First-principles data

PaMnSeS2 [P21/m] by DFT-r2SCAN => net spin moment 0.00 μ_B/atom
InCoY4 [C2/c] by DFT-r2SCAN => net spin moment 0.00 μ_B/atom
C18H24CuN6O10 [P-1] by r2SCAN+rVV10 => net spin moment 0.02 μ_B/atom
Yb2CoS2O14Te2 [P-1] by r2SCAN+U => net spin moment 0.05 μ_B/atom
MnLi4OF5 [C2/m] by r2SCAN+U => net spin moment 0.00 μ_B/atom
CuNpAsH [P4/nmm] by DFT-r2SCAN => net spin moment 0.00 μ_B/atom
Pd5Ni2 [I4/mmm] by DFT-r2SCAN => net spin moment 0.46 μ_B/atom
VB2F8 [C2/m] by r2SCAN+U+rVV10 => net spin moment 0.27 μ_B/atom
SnMnBaS4 [Fdd2] by r2SCAN+rVV10 => net spin moment 0.00 μ_B/atom
Zn2Cu4MnMg [P4/mmm] by DFT-r2SCAN => net spin moment 0.00 μ_B/atom
Ni9Mn2Sc [P4/mmm] by DFT-r2SCAN => net spin moment 0.96 μ_B/atom
In2CoLa6 [C2/m] by DFT-r2SCAN => net spin moment 0.00 μ_B/atom